Computed values

Task: estimate the HSE06 on r2SCAN+rVV10 geometries result for polar orthorhombic ZrO2 with Ce substituting for 6.25% of the cations (epitaxially strained to the (001) plane of the polar phase at +2% biaxial strain, in its own lowest-energy orientation, single Zr30Ce2O64 SQS) (remark: not checked against measurements).
Answer: theoretical band gap E_g (counting any defect levels) 3.91 eV

Task: estimate the HSE06 on r2SCAN+rVV10 geometries result for cation-codoped polar orthorhombic ZrO2 containing Mg (3.12% of cation sites) and Nb (6.25% of cation sites) (fully relaxed, one Zr29Nb2MgO64 SQS, uniform switching through the tetragonal P4_2/nmc structure).
Answer: theoretical band gap E_g (at the transition state) 4.86 eV

Task: estimate the DFT (PBEsol) result for monolayer SiGeSeTe in the SnS structure (Si, Te above, Ge, Se below) (structure relaxed starting from a polar configuration) (remark: not checked against measurements; another form is lower than the polar one).
Answer: theoretical band gap E_g 0.25 eV

Task: estimate the HSE06 on r2SCAN+rVV10 geometries result for polar orthorhombic ZrO2 with Sn substituting for 6.25% of the cations ((111) film, equibiaxial strain 0%, one SQS realization, cell contents Zr30Sn2O64) (remark: not checked against measurements).
Answer: theoretical band gap E_g (counting any defect levels) 5.30 eV

Task: estimate the HSE06 on r2SCAN+rVV10 geometries result for zinc blende AlN with Sr on 12.5% of the cation sites and Sn on 12.5% of the cation sites (stress-free, one quasi-random Al36Sr6Sn6N48 cell) (remark: this method missed its lab check).
Answer: theoretical band gap E_g (counting any defect levels) 2.31 eV

Task: estimate the DFT (PBEsol) result for NaCl-type ZnO with Mn substituting 33.3% of the cations (relaxed lattice parameters and positions (zero stress), one Zn32Mn16O48 SQS, no configurational averaging) (remark: the same calculation in HSE06 missed its lab check; a structure has almost no gap, so the k-mesh may be too coarse).
Answer: theoretical band gap E_g (counting any defect levels) 0.00 eV

Task: estimate the DD-PBE0 on r2SCAN+rVV10 geometries result for Zr-substituted Ruddlesden-Popper Sr5Ti4O13 (2 Zr on Ti sites per 2 f.u.) (lowest arrangement found, stress-free, space group Cc) (remark: not checked against measurements).
Answer: theoretical band gap E_g 3.59 eV

Q: What does HSE06 on r2SCAN+rVV10 geometries give for wurtzite ZnO alloyed with Ca at 25% of the cation sites (uniform switching path through layered-hexagonal, (0001) film, ε_biax = -3%, one quasirandom Zn36Ca12O48 cell)?
A: The theoretical band gap E_g (at the transition state) is 2.93 eV.

Q: What does HSE06 on r2SCAN+rVV10 geometries give for a bilayer of MoSSe (Se-Mo-S from the bottom) on MoSSe (S-Mo-Se from the bottom) in AbA BcB stacking (at -2% biaxial strain, sites lettered from the bottom, anions in capitals) (remark: not checked against measurements)?
A: The theoretical band gap E_g is 1.96 eV.

Task: estimate the r2SCAN+rVV10 result for the antipolar Pbca phase of Hf0.75Zr0.25O2 with La substituted on 6.25% of the cation sites and 1.56% of the O sites vacant for charge compensation (relaxed lattice parameters and positions (zero stress), one Hf23Zr7La2O63 SQS, no configurational averaging) (remark: not checked against measurements).
Answer: theoretical band gap E_g (counting any defect levels) 4.12 eV

Q: What does HSE06 on r2SCAN+rVV10 geometries give for Sc-substituted polar orthorhombic HfO2 with Sc on 6.25% of cation sites and 1.56% of the O sites vacant to compensate it ((111) layer, -1% biaxial strain, one quasi-random Hf30Sc2O63 structure, lowest polarization-inversion path found with no constraint on the path, 32 formula units)?
A: The theoretical band gap E_g (at the transition state) is 5.37 eV.

Q: What does r2SCAN+rVV10 give for a bilayer of ZrSSe (S-Zr-Se from the bottom) on PtSe2 in AbC AcB stacking (sites lettered from the bottom, anions in capitals, strained to a common lattice) (remark: not checked against measurements)?
A: The theoretical band gap E_g is 0.70 eV.

Task: estimate the DFT (LDA) result for Al- and H-doped o-Hf0.5Zr0.5O2 (Pca2₁), Al on 6.25% of cation sites and H on 3.12% of anion sites (relaxed lattice parameters and positions (zero stress), one Hf15Zr15Al2O62H2 SQS, no configurational averaging) (remark: not checked against measurements).
Answer: theoretical band gap E_g (counting any defect levels) 3.86 eV

Task: estimate the r2SCAN+rVV10 result for a monolayer of GaS atop a polar Ga2Te3 monolayer isostructural with α-In2Se3 (commensurate 2×2/√3×√3 heterobilayer, twist angle 30°, strain applied to the polar layer, whose dipole points at GaS on its 4-fold coordinated face) (remark: not checked against measurements).
Answer: theoretical band gap E_g 0.46 eV

Task: estimate the HSE06 on r2SCAN+rVV10 geometries result for layered hexagonal (held flat) AlN with O on 6.25% of anion sites and compensating vacancies on 2.08% of cation sites (clamped to the wurtzite phase's (0001) plane at -3% biaxial strain, Al47N45O3 cell) (remark: this method missed its lab check).
Answer: theoretical band gap E_g (counting any defect levels) 5.10 eV

Task: estimate the HSE06 on r2SCAN+rVV10 geometries result for scandium-doped ZrO2, monoclinic P21/c polymorph, 12.5% cation-site substitution, 3.12% of O sites vacant as compensation (epitaxially strained to the (001) plane of the polar phase at -2% biaxial strain, in its own lowest-energy orientation, single Zr28Sc4O62 SQS) (remark: not checked against measurements).
Answer: theoretical band gap E_g (counting any defect levels) 5.09 eV